First-principles data

Compound & Symmetry & Case & Theory & Remark & Result \\
\hline
ordered MgTe$_{0.75}$S$_{0.25}$ & P$\bar{4}$3m, no. 215 & - & MS2 & doubtful: it includes the strain energy of another functional's geometry & E$_f$ -1.07 eV/atom \\
InAlO3 & R3m & - & DFT (PBEsol) & - & static dielectric constant 10.2 \\
Zn$_3$S$_2$Se & R3m, no. 160 & +1.5% (0001) biaxial strain & PBEsol on HSE06 bands + SOC & - & isotropically averaged electron mobility μ$_e$ at 300 K 445.6 cm²/Vs; average electron mobility in the strained plane at 300 K 445.5 cm²/Vs; electron mobility perpendicular to the strained plane at 300 K 445.8 cm²/Vs; isotropically averaged hole mobility (T = 300 K) 44.77 cm²/Vs; in-plane averaged hole mobility μ$_h$ (strained plane, T = 300 K) 63.77 cm²/Vs; hole mobility μ$_h$ normal to the plane of strain at 300 K 6.752 cm²/Vs \\
Ca-Ni-Ga compound CaNi$_2$Ga & P6$_3$/mmc, no. 194 & - & r2SCAN meta-GGA & - & crystal density 5.309 g/cc; nearest-neighbor distance averaged over all atoms 2.483 angstrom; unit-cell parameter a 4.097 angstrom; unit cell dimension c 9.776 angstrom; avg. NN distance at the Ca site (2 neighbors) 2.768 angstrom \\